| crystal | case | theory | remark | log10 of the backward rate constant in s⁻¹ (300 °C, per site at unit coverages) |
|---|---|---|---|---|
| reaction Ru(dmbd)(CO)3* → Ru(dmbd)(CO)2* + CO* on Ru(10-15) | dmbd: 2,3-dimethylbutadiene | harmonic transition-state theory on optB88-vdW//rev-vdW-DF2 | the same calculation in rev-vdW-DF2 missed its lab check on barriers; a bond is so stretched that an adsorbate may be little more than its pieces; an earlier saddle may be higher; it probably has a faster way to split | 2.1 |